## Cu3In (P63/mmc)
r2SCAN results
N(E) within ~0.4 eV of EF: 0.296 states/eV per atom

## MgZn2-type ScTc₂, neutral technetium vacancy defect (6-fold site), 36-atom supercell
r2SCAN results
N(E) within ~0.4 eV of EF: 0.890 states/eV per atom

## Y₃FeAl₃Sn₂ (P-62m)
PBEsol results
N(E) within ~0.4 eV of EF: 0.530 states/eV per atom

## Hf₅TaC₄N₂ (P-3m1)
PBEsol results
N(E) within ~0.4 eV of EF: 0.194 states/eV per atom

## MnRh₂In (P4/mmm), cadmium-on-indium substitution, -1% biaxial strain in the (001) plane, 1/8 doping
r2SCAN results
N(E) within ~0.4 eV of EF: 0.616 states/eV per atom
spin polarisation near the Fermi level: 55.32 %
total spin moment per cell: 36.55 μB
largest on-site spin moment: 3.983 μB

## L12 Pt₃Sn
HSE03 results
N(E) within ~0.4 eV of EF: 0.265 states/eV per atom

## gersdorffite-P213 (nickel arsenide sulfide), neutral antisite sulfur on the nickel sublattice, 24-atom supercell
r2SCAN+rVV10 results
N(E) within ~0.4 eV of EF: 0.467 states/eV per atom

## CrAu6In (P4/mmm)
r2SCAN+rVV10 results
remark: not the ground state
N(E) within ~0.4 eV of EF: 0.369 states/eV per atom
spin polarisation near the Fermi level: 6.20 %
largest on-site spin moment: 3.976 μB

## Ta5W4Co (P4/mmm)
PBEsol results
N(E) within ~0.4 eV of EF: 0.735 states/eV per atom

## ordered Ge₁.₅Si₂.₅C₃ (P1)
r2SCAN results
N(E) within ~0.4 eV of EF: 0.102 states/eV per atom

## Ba8RhPtAg2 (P2/m)
HSE06 results
N(E) within ~0.4 eV of EF: 0.512 states/eV per atom

## TaPt2S2Se4 (Cm), neutral Pt vacancy (next to 1 S and 5 Se), 27-atom cell
r2SCAN results
N(E) within ~0.4 eV of EF: 0.288 states/eV per atom

## YMnNi₄ (F-43m), calcium-on-yttrium substitution, 1 out of 4
vdW-DF-cx results
N(E) within ~0.4 eV of EF: 0.873 states/eV per atom
spin polarisation near the Fermi level: -34.97 %
total spin moment per cell: 22.4 μB
largest on-site spin moment: 3.839 μB

## TaWS4 (P-6m2), Cr substituting for W, 1 in 4
rev-vdW-DF2 results
N(E) within ~0.4 eV of EF: 0.357 states/eV per atom

## NbCo₉Al₂ (P4/mmm)
r2SCAN results
N(E) within ~0.4 eV of EF: 0.795 states/eV per atom
spin polarisation near the Fermi level: -69.71 %
largest on-site spin moment: 1.594 μB

## Ti3Sn (Pm-3m), Cu substituting for Sn, 1 in 8
HSE06 results
N(E) within ~0.4 eV of EF: 0.913 states/eV per atom

## palladium triphosphide (Im-3)
HSE06 results
N(E) within ~0.4 eV of EF: 0.337 states/eV per atom

## Ti4SiGeW2C8 (Cm)
HSE06 results
N(E) within ~0.4 eV of EF: 0.241 states/eV per atom

## PtZn₇Ag (Fmm2)
LDA results
N(E) within ~0.4 eV of EF: 0.245 states/eV per atom

## YCu₂O₄ (I4₁/a), zirconium-on-yttrium substitution, 1 out of 4
PBEsol results
N(E) within ~0.4 eV of EF: 0.388 states/eV per atom
spin polarisation near the Fermi level: 22.02 %
total spin moment per cell: 4.382 μB
largest on-site spin moment: 0.354 μB

## ZrCrMo₅P₄ (Amm2)
PBEsol results
N(E) within ~0.4 eV of EF: 0.691 states/eV per atom
spin polarisation near the Fermi level: 18.16 %
largest on-site spin moment: 1.577 μB
excess enthalpy over a mechanical mixture of P-6m2 ZrCr₆P₄ and P-6m2 ZrMo₆P₄: 15.94 meV per atom

## Zr₆CN₄O (C2)
PBEsol results
N(E) within ~0.4 eV of EF: 0.308 states/eV per atom
Hill shear modulus: 147.8 GPa
Hill-averaged Young's modulus: 369.9 GPa
highest zone-center phonon frequency of the computed cell: 623.6 cm^-1
excess enthalpy over a mechanical mixture of C2/m Zr₆C₅O and C2/m Zr₆N₅O: -21.46 meV per atom
Hill-averaged Poisson ratio: 0.251

## YAgAl (P-6m2), neutral yttrium vacancy defect (site 1 of 2), 36-atom supercell
OFR2 results
remark: doubtful: a label or description may not fit the structure that was computed
N(E) within ~0.4 eV of EF: 0.582 states/eV per atom

## SrNi10Au2B6 (P1), close pair
PBEsol results
N(E) within ~0.4 eV of EF: 0.457 states/eV per atom
pair interaction energy (negative = attractive): -0.030 eV

## LaPd₄Al₃ (C2/m)
mBEEF results
N(E) within ~0.4 eV of EF: 0.448 states/eV per atom

## Y₃InN₂ (P6₃/mmc), neutral interstitial yttrium, 36-atom supercell
PBEsol results
N(E) within ~0.4 eV of EF: 0.375 states/eV per atom

## Cd₂Hf₂Pt₃ (Cm)
HSE06 results
N(E) within ~0.4 eV of EF: 0.333 states/eV per atom

## RhAgTe₄ (P2/m), neutral tellurium vacancy defect (4-fold site), 24-atom supercell
LDA results
N(E) within ~0.4 eV of EF: 0.446 states/eV per atom

## CaPtPdAl₂ (P4/nmm), neutral calcium vacancy defect, 40-atom supercell
LDA results
N(E) within ~0.4 eV of EF: 0.472 states/eV per atom

## HfZrGe2As2 (P4mm), P substituting for As (5-fold site), 1 in 8
BLYP results
N(E) within ~0.4 eV of EF: 0.337 states/eV per atom

## Hf₂Ni₉Sn (P4/mmm), neutral nickel vacancy defect (site 1 of 4), 48-atom supercell
r2SCAN+rVV10 results
N(E) within ~0.4 eV of EF: 0.363 states/eV per atom

## Ba₂YMoO₆ (Fm-3m), tungsten-on-molybdenum substitution, 1 out of 4
r2SCAN results
N(E) within ~0.4 eV of EF: 0.379 states/eV per atom